Simulation summary

Q: What does MACE-MPA-0 (machine-learned potential) give for FeMnNi9Pt in P4mm, tetragonal?
A: The arithmetic mean of the Voigt and Reuss shear moduli is 96.47 GPa, the isotropic Young's modulus in the Voigt–Reuss–Hill (VRH) scheme is 249.7 GPa, the highest Gamma-point phonon wavenumber of the calculated cell is 257.8 1/cm and the alloy formation enthalpy from the P4/mmm parent compounds Fe2PtNi9 and Mn2PtNi9 is -1.440 meV/atom.